DFT results

Formula & Symmetry & Method & Remark & Energy difference ΔE vs. the rock salt (B1) structure [meV per atom] \\
\hline
zinc-blende LiI & F-43m & PBEsol+SOC & doubtful: it includes the strain energy of another functional's geometry & 12.02 \\
NiAs-type magnesium selenide & #194 & revTPSS & - & 12.85 \\